Relaxed structures from a DFT study of Pd on B's site in Al7BN8 (Cm)

They can include metastable forms and reference structures, such as a clean host or a free molecule. Learned potentials proposed many of the starting structures, and made any amorphous part.

A periodic cell (Al42B5N48Pd, charge -2, net moment 1 μB), relaxed in DD-RSH-CAM:
96
Lattice="9.7657 0 0.0055 4.8829 -9.1373 0.0027 -0.0177 0 -10.5579" pbc="T T T"
Al 5.003 0 -10.553
Al 4.997 -6.074 -10.545
N 12.891 -6.08 -10.537
N 8.008 -3.057 -10.541
Al 9.88 -3.063 -10.542
N 3.119 0 -10.547
Al 7.368 -7.586 -9.698
N 10.419 -7.598 -9.697
Al 12.264 -7.583 -9.674
Al 2.485 -1.552 -9.703
Al 7.381 -1.554 -9.677
N 5.537 -1.54 -9.7
N 5.473 -7.62 -9.649
Al 2.478 -4.601 -9.633
N 10.354 -4.604 -9.625
N 5.471 -4.533 -9.628
Al 7.36 -4.535 -9.63
N 10.356 -1.517 -9.647
N 8.113 -7.178 -8.108
N 3.23 -1.96 -8.113
Al 4.874 -7.585 -7.869
Al 9.886 -7.549 -7.911
Al 5.003 -1.59 -7.915
Al 9.758 -1.552 -7.867
N 12.722 -7.476 -7.816
N 3.011 -4.805 -7.781
Al 4.918 -4.571 -7.85
Al 9.801 -4.567 -7.847
N 7.892 -4.333 -7.779
N 7.84 -1.66 -7.819
Pd 2.567 -0.004 -7.154
N 5.528 -6.085 -7.005
N 10.609 -6.069 -6.995
B 12.208 -6.101 -7.027
Al 7.374 -5.987 -7
Al 2.491 -3.15 -7.003
N 5.726 -3.068 -6.998
N 10.411 -3.051 -7.003
B 7.324 -3.036 -7.029
N 0.384 0.001 -7.037
N 5.452 -0.001 -7.003
Al 7.369 0 -6.974
N 12.763 -6.104 -5.385
N 7.881 -3.033 -5.389
Al 4.884 -6.098 -5.284
N 8.004 -6.081 -5.255
Al 9.888 -6.092 -5.261
N 3.122 -3.055 -5.259
Al 5.005 -3.046 -5.264
Al 9.767 -3.039 -5.282
Al 0.064 0 -5.255
Al 4.896 0 -5.194
N 7.94 0 -5.214
N 3.128 0.001 -4.823
Al 2.499 -4.555 -4.38
N 5.5 -4.594 -4.365
Al 7.381 -4.581 -4.377
N 10.383 -4.543 -4.363
N 5.476 -7.589 -4.348
Al 7.372 -7.555 -4.288
N 10.412 -7.596 -4.335
Al 12.263 -7.631 -4.344
Al 2.49 -1.581 -4.291
N 5.53 -1.542 -4.339
Al 7.38 -1.507 -4.347
N 10.36 -1.548 -4.346
Al 4.959 -7.622 -2.572
Al 9.828 -7.587 -2.58
Al 4.956 -4.56 -2.591
Al 9.839 -4.577 -2.589
Al 4.945 -1.551 -2.584
Al 9.843 -1.515 -2.57
N 12.809 -7.749 -2.497
N 7.91 -7.409 -2.458
N 7.925 -4.663 -2.545
N 3.042 -4.474 -2.549
N 3.027 -1.728 -2.461
N 7.928 -1.388 -2.499
N 5.703 0 -1.756
N 5.698 -6.079 -1.741
B 7.356 -6.074 -1.708
N 10.43 -6.08 -1.713
Al 12.267 -6.091 -1.699
B 2.474 -3.063 -1.711
N 5.547 -3.057 -1.716
N 10.581 -3.058 -1.739
Al 7.384 -3.045 -1.702
N 0.68 0.001 -1.726
Al 2.52 0 -1.73
B 7.351 0 -1.725
N 7.85 -6.041 -0.191
N 2.967 -3.096 -0.194
N 7.899 0 -0.138
Al 9.748 -6.098 0.002
Al 4.866 -3.04 -0.001
Al 0.028 0.001 -0.002

A periodic cell (Al42B5N48Pd, charge -3), relaxed in DD-RSH-CAM with forces of up to 0.11 eV/Å left:
96
Lattice="9.7657 0 0.0055 4.8829 -9.1373 0.0027 -0.0177 0 -10.5579" pbc="T T T"
Al 5.01 0 -10.554
Al 4.998 -6.067 -10.545
Al 9.718 -6.112 -10.538
N 12.89 -6.067 -10.536
N 8.008 -3.068 -10.54
Al 9.881 -3.069 -10.543
Al 4.834 -3.022 -10.539
N 5.467 -7.614 -9.657
Al 7.368 -7.621 -9.661
N 10.429 -7.606 -9.697
Al 12.267 -7.574 -9.667
Al 7.39 -1.561 -9.67
Al 2.482 -1.516 -9.665
N 5.552 -1.529 -9.702
N 10.347 -1.521 -9.658
Al 2.478 -4.583 -9.626
N 10.352 -4.608 -9.626
N 5.468 -4.527 -9.628
Al 7.359 -4.548 -9.624
N 8.162 -7.144 -8.123
N 3.299 -2.028 -8.149
Al 4.877 -7.566 -7.873
Al 9.898 -7.59 -7.893
Al 9.772 -1.56 -7.869
Al 5.024 -1.55 -7.898
N 12.724 -7.43 -7.826
N 3.005 -4.795 -7.775
Al 9.795 -4.586 -7.846
Al 4.91 -4.548 -7.847
N 7.889 -4.344 -7.776
N 7.849 -1.704 -7.828
Pd 2.42 -0.057 -7.306
B 12.201 -6.101 -7.05
B 7.322 -3.036 -7.051
N 5.021 -9.129 -7.024
N 5.528 -6.071 -7.004
N 10.612 -6.076 -6.991
Al 7.377 -6.008 -7.003
Al 2.493 -3.127 -7.006
N 5.735 -3.063 -6.993
N 10.412 -3.064 -7.003
N 5.572 -0.001 -6.991
Al 7.506 0 -6.967
N 12.769 -6.105 -5.366
N 7.888 -3.031 -5.37
Al 4.884 -6.099 -5.283
N 8.007 -6.079 -5.255
Al 9.891 -6.091 -5.263
N 3.126 -3.058 -5.259
Al 5.009 -3.045 -5.266
Al 9.768 -3.037 -5.281
Al 4.935 -9.135 -5.235
Al 4.909 0 -5.232
N 7.934 0.001 -5.157
N 8.026 -9.134 -4.851
Al 2.501 -4.555 -4.381
N 5.502 -4.594 -4.361
Al 7.383 -4.581 -4.377
N 10.385 -4.542 -4.359
N 5.485 -7.587 -4.346
Al 7.381 -7.567 -4.309
N 10.406 -7.592 -4.332
Al 12.253 -7.626 -4.33
Al 2.498 -1.567 -4.316
N 5.525 -1.545 -4.335
Al 7.372 -1.51 -4.333
N 10.368 -1.547 -4.345
Al 4.96 -7.62 -2.573
Al 9.822 -7.589 -2.582
Al 4.952 -4.556 -2.588
Al 9.835 -4.58 -2.587
Al 4.939 -1.548 -2.586
Al 9.844 -1.516 -2.571
N 12.81 -7.742 -2.483
N 7.906 -7.41 -2.466
N 7.923 -4.663 -2.543
N 3.04 -4.473 -2.547
N 3.022 -1.724 -2.472
N 7.928 -1.393 -2.486
N 10.589 -9.136 -1.755
N 5.561 -9.136 -1.724
B 12.237 -9.136 -1.714
N 5.695 -6.077 -1.742
B 7.352 -6.08 -1.704
N 10.422 -6.082 -1.704
Al 12.261 -6.086 -1.692
B 2.469 -3.055 -1.71
N 5.538 -3.053 -1.707
N 10.577 -3.059 -1.741
Al 7.378 -3.048 -1.694
Al 2.52 0.001 -1.738
N 7.84 -6.054 -0.189
N 2.957 -3.081 -0.198
N 12.787 -9.135 -0.13
Al 4.909 -9.135 0.003
N 3.147 0.001 -0.009

A periodic cell (Al42B5N48Pd, charge -1), relaxed in DD-RSH-CAM:
96
Lattice="9.7657 0 0.0055 4.8829 -9.1373 0.0027 -0.0177 0 -10.5579" pbc="T T T"
Al 4.996 -6.076 -10.539
N 12.891 -6.088 -10.529
Al 9.878 -3.062 -10.536
N 8.008 -3.049 -10.532
N 3.119 0 -10.535
Al 5.003 -0.001 -10.544
Al 7.362 -7.578 -9.719
N 10.415 -7.594 -9.681
Al 12.268 -7.591 -9.666
Al 2.478 -1.56 -9.723
N 5.531 -1.545 -9.684
Al 7.384 -1.547 -9.669
N 5.473 -7.627 -9.645
Al 2.478 -4.609 -9.629
N 10.355 -4.602 -9.617
N 5.473 -4.536 -9.621
Al 7.361 -4.528 -9.627
N 10.356 -1.51 -9.643
N 8.056 -7.213 -8.086
N 3.17 -1.925 -8.09
Al 4.915 -7.587 -7.865
Al 9.854 -7.522 -7.919
Al 4.971 -1.617 -7.922
Al 9.797 -1.551 -7.863
N 12.747 -7.519 -7.797
N 3.016 -4.809 -7.775
Al 4.924 -4.581 -7.845
Al 9.806 -4.558 -7.842
N 7.897 -4.329 -7.772
N 7.862 -1.619 -7.8
Pd 2.685 -0.003 -7.065
N 5.528 -6.088 -6.991
N 10.608 -6.076 -6.992
B 12.216 -6.1 -6.998
Al 7.368 -5.973 -6.985
Al 2.485 -3.165 -6.988
N 5.725 -3.062 -6.996
N 10.41 -3.05 -6.989
B 7.332 -3.037 -7.002
N 0.652 0 -7.024
N 5.31 -0.001 -6.996
Al 7.295 -0.001 -6.971
N 12.757 -6.103 -5.389
N 7.874 -3.034 -5.391
Al 4.88 -6.091 -5.274
Al 9.89 -6.096 -5.251
N 3.124 -3.054 -5.251
Al 5.007 -3.042 -5.254
Al 9.762 -3.047 -5.271
N 7.969 0 -5.253
N 8.007 -6.083 -5.248
Al 0.107 0 -5.238
Al 4.869 0 -5.148
N 3.079 0.001 -4.822
Al 2.498 -4.555 -4.369
N 5.5 -4.591 -4.36
Al 7.38 -4.582 -4.366
N 10.383 -4.546 -4.357
N 5.472 -7.582 -4.34
N 10.414 -7.607 -4.33
Al 12.273 -7.636 -4.346
Al 7.363 -7.536 -4.264
Al 2.48 -1.601 -4.267
N 10.355 -1.555 -4.338
N 5.532 -1.53 -4.334
Al 7.39 -1.502 -4.349
Al 4.956 -7.621 -2.561
Al 9.837 -7.585 -2.566
Al 4.959 -4.561 -2.584
Al 9.842 -4.577 -2.581
Al 4.954 -1.553 -2.569
Al 9.84 -1.517 -2.558
N 12.808 -7.751 -2.5
N 7.927 -4.665 -2.536
N 3.045 -4.473 -2.54
N 3.034 -1.725 -2.452
N 7.927 -1.387 -2.503
N 7.918 -7.412 -2.449
N 5.702 -6.08 -1.733
B 7.36 -6.069 -1.703
N 10.436 -6.078 -1.708
Al 12.272 -6.093 -1.694
B 2.477 -3.069 -1.706
N 5.553 -3.059 -1.711
N 10.585 -3.058 -1.73
Al 7.388 -3.044 -1.697
N 0.681 0 -1.723
Al 2.522 0 -1.721
N 5.704 0 -1.745
B 7.349 -0.001 -1.721
N 7.857 -6.036 -0.181
N 2.974 -3.103 -0.184
N 7.893 -0.001 -0.138
Al 9.756 -6.091 0.001
Al 4.873 -3.048 -0.002
Al 0.021 0 -0.006

A periodic cell (Al42B5N48Pd, charge -1), relaxed in DD-RSH-CAM with forces of up to 0.24 eV/Å left:
96
Lattice="9.7657 0 0.0055 4.8829 -9.1373 0.0027 -0.0177 0 -10.5579" pbc="T T T"
Al 4.997 -6.077 -10.539
N 12.893 -6.087 -10.53
N 8.011 -3.051 -10.533
Al 9.88 -3.06 -10.537
N 3.119 -0.001 -10.524
Al 5.006 0 -10.543
Al 7.364 -7.576 -9.713
N 10.413 -7.593 -9.682
Al 12.266 -7.589 -9.667
Al 2.481 -1.569 -9.722
N 5.533 -1.543 -9.687
Al 7.384 -1.548 -9.67
N 5.476 -7.626 -9.638
Al 2.48 -4.609 -9.632
N 10.357 -4.599 -9.618
N 5.473 -4.537 -9.621
Al 7.36 -4.527 -9.628
N 10.358 -1.511 -9.638
N 8.069 -7.238 -8.068
N 3.193 -1.926 -8.093
Al 4.897 -7.584 -7.86
Al 9.873 -7.533 -7.91
Al 4.989 -1.61 -7.918
Al 9.783 -1.554 -7.859
N 12.74 -7.513 -7.802
N 3.015 -4.809 -7.776
Al 4.924 -4.579 -7.845
Al 9.808 -4.56 -7.841
N 7.898 -4.335 -7.773
N 7.859 -1.63 -7.806
N 5.437 -9.136 -7.009
N 5.53 -6.087 -6.991
N 10.608 -6.072 -6.99
B 12.215 -6.097 -7.001
Al 7.371 -5.981 -6.986
Al 2.489 -3.163 -6.995
N 5.727 -3.067 -6.994
N 10.414 -3.051 -6.99
B 7.333 -3.044 -7.005
Pd 2.652 -0.006 -7.039
N 5.37 -0.003 -6.997
Al 7.316 -0.004 -6.97
N 12.757 -6.102 -5.387
N 7.876 -3.035 -5.389
Al 4.88 -6.092 -5.275
Al 9.889 -6.092 -5.252
N 3.124 -3.051 -5.255
Al 5.008 -3.044 -5.256
Al 9.764 -3.043 -5.273
Al 4.958 -9.135 -5.231
Al 9.778 -9.135 -5.164
N 8.006 -6.083 -5.248
N 7.952 0.001 -5.236
N 7.966 -9.132 -4.881
Al 2.498 -4.553 -4.372
N 5.5 -4.592 -4.359
Al 7.381 -4.581 -4.367
N 10.383 -4.543 -4.357
N 5.471 -7.585 -4.339
N 10.408 -7.603 -4.328
Al 12.265 -7.632 -4.343
Al 7.361 -7.536 -4.273
Al 2.478 -1.597 -4.279
N 5.524 -1.531 -4.331
Al 7.382 -1.504 -4.346
N 10.356 -1.548 -4.338
Al 4.954 -7.62 -2.56
Al 9.838 -7.584 -2.564
Al 4.96 -4.563 -2.583
Al 9.842 -4.573 -2.581
Al 4.955 -1.551 -2.567
Al 9.838 -1.515 -2.559
N 12.806 -7.751 -2.498
N 7.917 -7.42 -2.453
N 7.927 -4.668 -2.537
N 3.046 -4.47 -2.544
N 3.033 -1.715 -2.46
N 7.925 -1.387 -2.501
N 5.562 -9.136 -1.719
N 10.587 -9.135 -1.743
N 5.704 -6.081 -1.732
B 7.364 -6.078 -1.702
N 10.437 -6.076 -1.708
Al 12.273 -6.09 -1.695
B 2.48 -3.06 -1.711
N 5.553 -3.059 -1.712
N 10.586 -3.053 -1.731
Al 7.389 -3.046 -1.696
Al 2.518 0.001 -1.708
B 7.352 0 -1.717
N 7.859 -6.04 -0.18
N 2.976 -3.101 -0.192
N 7.897 0 -0.135
Al 9.761 -6.09 0.002
Al 4.877 -3.047 -0.001
Al 0.025 0.001 -0.001

A periodic cell (Al42B5N48Pd, net moment 1 μB), relaxed in DD-RSH-CAM with forces of up to 0.14 eV/Å left:
96
Lattice="9.7657 0 0.0055 4.8829 -9.1373 0.0027 -0.0177 0 -10.5579" pbc="T T T"
Al 4.999 -6.08 -10.54
N 12.895 -6.092 -10.534
Al 9.88 -3.062 -10.543
N 8.012 -3.047 -10.538
N 3.118 -0.001 -10.51
Al 5.006 -0.001 -10.54
Al 7.362 -7.577 -9.709
N 10.402 -7.588 -9.672
Al 12.264 -7.589 -9.67
Al 2.473 -1.573 -9.738
N 5.524 -1.551 -9.684
Al 7.382 -1.548 -9.677
N 5.481 -7.628 -9.637
Al 2.481 -4.617 -9.641
N 10.361 -4.599 -9.621
N 5.476 -4.539 -9.624
Al 7.36 -4.517 -9.635
N 10.359 -1.513 -9.642
N 3.157 -1.874 -8.054
N 8.039 -7.304 -7.996
Al 4.905 -7.582 -7.868
Al 9.886 -7.531 -7.903
Al 5.001 -1.621 -7.92
Al 9.783 -1.569 -7.873
N 12.748 -7.516 -7.801
N 3.022 -4.801 -7.785
Al 4.931 -4.591 -7.849
Al 9.815 -4.555 -7.846
N 7.903 -4.348 -7.779
N 7.861 -1.632 -7.806
Pd 2.684 -0.032 -7.082
N 5.531 -6.095 -6.989
N 10.609 -6.072 -6.992
B 12.218 -6.094 -6.997
Al 7.366 -5.965 -6.966
Al 2.481 -3.181 -6.985
N 5.725 -3.073 -6.998
N 10.412 -3.051 -6.99
B 7.334 -3.048 -7.002
N 0.64 -0.013 -7.03
N 5.346 -0.011 -7.005
Al 7.318 -0.006 -6.979
N 12.756 -6.096 -5.393
N 7.873 -3.034 -5.395
N 12.851 -9.135 -5.252
Al 4.879 -6.088 -5.272
N 3.125 -3.044 -5.257
Al 5.01 -3.044 -5.254
Al 9.763 -3.044 -5.271
Al 4.977 -9.134 -5.228
Al 9.792 -9.129 -5.171
N 8.01 -6.076 -5.241
Al 9.894 -6.087 -5.247
N 7.952 -9.11 -4.963
N 5.501 -4.59 -4.359
Al 7.381 -4.578 -4.357
Al 2.499 -4.546 -4.367
N 10.385 -4.539 -4.357
Al 7.388 -1.499 -4.35
N 5.479 -7.583 -4.342
N 10.411 -7.607 -4.332
Al 12.274 -7.631 -4.347
Al 7.362 -7.518 -4.266
Al 2.482 -1.593 -4.283
N 5.523 -1.52 -4.338
N 10.365 -1.546 -4.344
Al 4.959 -7.622 -2.56
Al 9.849 -7.587 -2.562
Al 4.965 -4.56 -2.583
Al 9.848 -4.575 -2.581
Al 4.966 -1.545 -2.566
Al 9.844 -1.511 -2.561
N 12.812 -7.748 -2.504
N 7.928 -7.436 -2.456
N 7.931 -4.677 -2.526
N 3.049 -4.458 -2.539
N 3.045 -1.689 -2.47
N 7.93 -1.385 -2.508
N 5.565 -9.135 -1.714
Al 7.402 -9.132 -1.696
N 10.593 -9.135 -1.737
B 12.237 -9.135 -1.719
N 5.713 -6.082 -1.731
B 7.359 -6.068 -1.699
N 10.442 -6.077 -1.711
Al 12.277 -6.089 -1.699
B 2.475 -3.067 -1.717
N 5.558 -3.056 -1.718
N 10.595 -3.052 -1.735
Al 7.393 -3.043 -1.701
N 7.867 -6.044 -0.158
N 2.983 -3.098 -0.184
N 12.773 -9.136 -0.133
Al 9.769 -6.085 -0.006
Al 4.884 -3.054 -0.013
Al 0.019 0 -0.003
